Calculated properties

(1 1 0)-oriented cubic MgO$_2$ surface, 5.1 Å thick | r2SCAN meta-GGA | surface energy σ 2.04 J m⁻²
MgZrN2 (I41/amd), (101) surface, 12.0 Å film | PET-OMAD-S (machine-learned potential) | surface energy σ 1.71 J m⁻²
Ca2RhAl (R3m), (11-20) surface, 8.4 Å film | DFT (PBEsol) | surface energy σ 0.87 J m⁻²
Y2CoZn (P4/mmm), (110) surface, 7.2 Å film | MACE-MPA-0 (machine-learned potential) | surface energy σ 1.04 J m⁻²
(1 0 0)-oriented MgZrRh surface (P4/nmm, no. 129), 13.0 Å thick | DFT (PBEsol) | surface energy σ 1.95 J m⁻²
Ti5InBi2 (I4/mcm), (100) surface, 10.6 Å film | DFT (PBEsol) | surface energy σ 1.48 J m⁻²
(1 0 0)-oriented layered antiperovskite Na$_4$OI$_2$ surface, 11.6 Å thick | MS-PBEl (remark: doubtful: it includes the strain energy of another functional's geometry) | surface energy σ 0.22 J m⁻²
(1 0 0)-oriented YNiGe$_2$ surface (Cmcm, no. 63), 8.1 Å thick | MACE-MPA-0 (machine-learned potential) | surface energy σ 1.19 J m⁻²
(11$\bar{2}$0)-oriented SrMg$_2$Rh surface (R3m, no. 160), 11.5 Å thick | HSE06 hybrid DFT (remark: doubtful: it includes the strain energy of another functional's geometry) | surface energy σ 0.74 J m⁻²
BeZnSe2 (Pmn21), (010) surface, 7.6 Å film | DFT (PBEsol) | surface energy σ 0.45 J m⁻²
(1 1 0)-oriented AuSnSb$_2$ surface (I$\bar{4}$2d, no. 122), 9.0 Å thick | r2SCAN+D3(BJ) (remark: doubtful: it includes the strain energy of another functional's geometry) | surface energy σ 0.54 J m⁻²
(1 0 0)-oriented GaAl$_2$AsSb$_2$ surface (I$\bar{4}$m2, no. 119), 6.4 Å thick | HISS (remark: doubtful: it includes the strain energy of another functional's geometry) | surface energy σ 0.74 J m⁻²
(1 0 0)-oriented Ag$_3$AsS$_4$ surface (Pmn2$_1$, no. 31), 15.5 Å thick | DFT (PBEsol) | surface energy σ 0.32 J m⁻²
(0 0 1)-oriented TiSi2-type RuAl$_2$ surface, 6.6 Å thick | r2SCAN meta-GGA | surface energy σ 2.06 J m⁻²
NiSnSb2 (P3m1), (11-20) surface, 6.1 Å film | r2SCAN meta-GGA (remark: doubtful: it includes the strain energy of another functional's geometry) | surface energy σ 0.37 J m⁻²
(1 0 0)-oriented CoAl$_3$ surface (P4$_2$/mnm, no. 136), 12.4 Å thick | OFR2 (remark: doubtful: it includes the strain energy of another functional's geometry) | surface energy σ 2.02 J m⁻²